Computed values

According to r²SCAN+rVV10, SnZnMgSb2Te(10-10) surface in P3m1 has a surface energy σ of 0.58 J/m2.
According to r2SCAN, Al6Ir7Mn3(001) surface in P4mm has a surface energy σ of 1.76 J/m2.
At the r2SCAN level, the (100) surface of Zn3Fe2SiS8 in P-4 shows a surface energy σ of 0.52 J/m2.
At the r2SCAN level, GaLi5S4(212) surface in P-42m shows a surface energy σ of 0.34 J/m2.